According to r2SCAN+D3(BJ), rock-salt LiCl (Fm-3m) (+2% biaxial strain in the (001) plane, other dimensions held) (remark: doubtful) has a lowest optical phonon at the zone centre (negative if imaginary) of 145.6 cm⁻¹.
According to GGA-PBEsol, GeSi5 (I-4m2) (-1.5% biaxial strain in the (110) plane, other dimensions held) has a lowest optical phonon at the zone centre (negative if imaginary) of 101.2 cm⁻¹.
At the r²SCAN level, Zn4SSeTe2 (P-42m, tetragonal) shows a lowest optical phonon at the zone centre (negative if imaginary) of 63.51 cm⁻¹.
According to GGA-PBEsol, ordered Cd0.5Hg0.5S (P3m1, trigonal) ((10-10) biaxial strain, ε = +0.8%) has a lowest optical phonon at the zone centre (negative if imaginary) of 32.99 cm⁻¹.
According to DFT-LDA, In2AlAs2Sb (Imm2, orthorhombic) (+2% strain along [001], no Poisson relaxation) has a lowest optical phonon at the zone centre (negative if imaginary) of 47.92 cm⁻¹.
According to GGA-PBEsol, fluorite CdF2 (-4.5% strain along [110], no Poisson relaxation) has a lowest optical phonon at the zone centre (negative if imaginary) of 233.1 cm⁻¹, a mean electronic relative permittivity of 2.859 and a long-wavelength refractive index (mean over directions) of 1.691. Experiment gives unstrained CdF2 (Fm-3m) a refractive index of 1.57 (single crystal, at 1064 nm). Experiment gives unstrained CdF2 (fluorite, Fm-3m) an electronic permittivity of 2.4.
At the MACE-MPA-0 (machine-learned potential) level, Ni6InAs (P4/mmm, tetragonal) shows a lowest optical phonon at the zone centre (negative if imaginary) of 100.6 cm⁻¹.
According to r²SCAN, GeTiO3 (Pm-3m, cubic) has a lowest optical phonon at the zone centre (negative if imaginary) of -241.9 cm⁻¹.
At the GGA-PBEsol level, ThCu2H2 (P6/mmm, hexagonal) shows a lowest optical phonon at the zone centre (negative if imaginary) of 83.43 cm⁻¹.
According to GGA-PBEsol, anatase-type ZrO2 has a lowest optical phonon at the zone centre (negative if imaginary) of 128.2 cm⁻¹, a mean electronic relative permittivity of 4.477, a long-wavelength refractive index (mean over directions) of 2.116 and a birefringence (extraordinary less ordinary index) of -0.048. As measured, ZrO2 (baddeleyite, P21/c) has a size of the birefringence of 0.07 (greatest minus least index). As measured, ZrO2 (phase not stated) has a refractive index of 2.2 (mean index). As measured, ZrO2 (tetragonal, P42/nmc) has an electronic permittivity of 4.9 (average over directions).
According to PET-OMat-S (machine-learned potential), Ce4AuPdCu2 (Pmmm, orthorhombic) has a lowest optical phonon at the zone centre (negative if imaginary) of -43.80 cm⁻¹.
At the PET-OMat-S (machine-learned potential) level, PdCoGeSi (Pmn2_1, orthorhombic) shows a lowest optical phonon at the zone centre (negative if imaginary) of 100.8 cm⁻¹.
At the PBE+D3(BJ) level, 1T-PtSe2 (+2.4% strain along [1-100], no Poisson relaxation) shows a lowest optical phonon at the zone centre (negative if imaginary) of 151.4 cm⁻¹.
According to PET-OMAD-S+D3(BJ) (machine-learned potential), In2Ga3P3As2 (Cm, monoclinic) has a lowest optical phonon at the zone centre (negative if imaginary) of 54.97 cm⁻¹.
According to PET-MAD-S 1.6 (machine-learned potential), Ta2GeSn (P3m1) has a lowest optical phonon at the zone centre (negative if imaginary) of 96.58 cm⁻¹.
According to MACE-MPA-0 (machine-learned potential), CaZnO2 (R3m) has a lowest optical phonon at the zone centre (negative if imaginary) of 91.41 cm⁻¹.
According to Stillinger-Weber (force field), cubic ZnS (uniaxial [111] strain of -2%) has a lowest optical phonon at the zone centre (negative if imaginary) of 471.5 cm⁻¹.
According to GGA-PBEsol, K4PCl (R-3m) has a lowest optical phonon at the zone centre (negative if imaginary) of 58.35 cm⁻¹.
At the AM05 level, BaB6 (Pm-3m, cubic) shows a lowest optical phonon at the zone centre (negative if imaginary) of 182.4 cm⁻¹.
According to GGA-PBE, L12-ordered Fe3Pt ((001) biaxial strain, ε = +1%) has a lowest optical phonon at the zone centre (negative if imaginary) of 125.4 cm⁻¹.
At the PET-OMat-S (machine-learned potential) level, Ge2Ga2Te5 (Cm) shows a lowest optical phonon at the zone centre (negative if imaginary) of -73.37 cm⁻¹.
At the EAM (force field) level, Ta5Co11 (P4mm, tetragonal) shows a lowest optical phonon at the zone centre (negative if imaginary) of 63.26 cm⁻¹.
At the GGA-PBEsol level, Mg2ZnO3 (P-3m1, trigonal) (uniaxial [0001] strain of -1%) shows a lowest optical phonon at the zone centre (negative if imaginary) of 145.6 cm⁻¹.
At the GGA-PBEsol level, β-Ti3Au (Pm-3n) (+1.6% biaxial strain in the (001) plane) shows a lowest optical phonon at the zone centre (negative if imaginary) of 102.4 cm⁻¹.
At the WC level, AlAs ((001) biaxial strain, ε = +0.5%) shows a lowest optical phonon at the zone centre (negative if imaginary) of 351.2 cm⁻¹.
According to DFT-LDA, YAlN2 (R-3m, rhombohedral) has a lowest optical phonon at the zone centre (negative if imaginary) of 170.4 cm⁻¹.
According to GGA-PBEsol, delafossite CuRhO2 has a lowest optical phonon at the zone centre (negative if imaginary) of 135.9 cm⁻¹.
At the MACE-MPA-0 (machine-learned potential) level, Cu2TaNbO6 (R3, rhombohedral) shows a lowest optical phonon at the zone centre (negative if imaginary) of -38.06 cm⁻¹.
At the GGA-PBEsol level, ScYO3 (R3c, rhombohedral) (keeping the ScBiO3 lattice) shows a lowest optical phonon at the zone centre (negative if imaginary) of 150.5 cm⁻¹.
According to PW91, CaCl2 (Fm-3m, cubic) (shear strain of +3.38% between the [110] and [001] directions) has a lowest optical phonon at the zone centre (negative if imaginary) of 131.1 cm⁻¹ and a mean electronic relative permittivity of 3.094.
According to SevenNet-l3i5 (machine-learned potential), LuYSi2O7 (C2/c, monoclinic) has a lowest optical phonon at the zone centre (negative if imaginary) of 60.59 cm⁻¹.
At the GFN1-xTB (tight binding) level, WC-type VN (P-6m2) (+3% uniaxial strain along [1-100]) shows a lowest optical phonon at the zone centre (negative if imaginary) of 359.2 cm⁻¹.